First-principles data

Crystal & Symmetry & Case & Functional & Remark & Result \\
\hline
NiC2N2SeS & #8 & under uniaxial strain of +1.5% in the [010] direction & r2SCAN & - & largest local spin magnetic moment μ_spin 1.467 μ_B \\
ZnSc2SeS3 & Cm & on the lattice of ZnGa2SeS3 & PBEsol & - & static dielectric constant ε_0 10.8 \\
Fe3Cu3Sb2As & #174 & - & r2SCAN+rVV10 & not the ground state & magnetic moment per atom 1.01 μ_B/atom \\
monoclinic ScOF & - & - & r2SCAN & - & lowest optical phonon frequency at Γ (imaginary shown as negative) 87.67 cm-1; ⟨ε_∞⟩ 3.509; orientationally averaged refractive index in the long-wavelength limit 1.873 \\
LuInGa2N4 & #82 & - & PBEsol & - & ΔH_f -0.63 eV atom⁻¹ \\
Sc2ZrPdCu2Al3 & #38 & - & PBEsol & - & ΔH_f -0.59 eV atom⁻¹ \\
Sr2Pt2Si3Ge3 & #5 & - & SevenNet-l3i5 (machine-learned potential) & - & mean atomic volume 20.1 Å³/atom \\
CoPt3 & R-3m & - & OFR2 & doubtful: it includes the strain energy of another functional's geometry & ΔH_f -0.04 eV atom⁻¹ \\
Ga3AlBAs5 & #160 & - & PET-MAD-S 1.6 (machine-learned potential) & - & lowest optical phonon frequency at Γ (imaginary shown as negative) 50.53 cm-1 \\
Li2AgPS4 & I-42m & - & EV93 & - & ⟨ε_∞⟩ 4.754; orientationally averaged refractive index in the long-wavelength limit 2.180; optical anisotropy Δn (n_e − n_o) -0.192 \\
CuGa3P2Te2 & P-4m2 & - & HSE06 & - & computed min. direct gap 1.219 eV \\
Na3Ba3P2Sb & #189 & - & PBEsol & doubtful & static dielectric constant ε_0 23.0 \\